DFT results

Formula & Case & Method & Remark & Log10 of the net rate per site in s⁻¹, ignoring competing reactions (150 °C) & Log10 of the net rate per site in s⁻¹, ignoring competing reactions (250 °C) & Log10 of the net rate per site in s⁻¹, ignoring competing reactions (350 °C) \\
\hline
a-HfO$_{2}$ slab with 6.7 surface OH per nm² & reaction HfCl4 → HfCl3* + Cl* at a full inhibitor layer of methanethiol (bound by MeSH + OH* → CH3S* + H2O; 3.3 per nm²), less one molecule per cell,, 1.19 nm² cell, gas at 10 Pa & transition-state theory on HSE06-D3(BJ)//r2SCAN+rVV10 & not checked against measurements; one patch of a glass that a learned potential made; the product can fall back, so it assumes a further step that takes 1 s; with estimated vibrations & -0.9 & -0.7 & -0.5 \\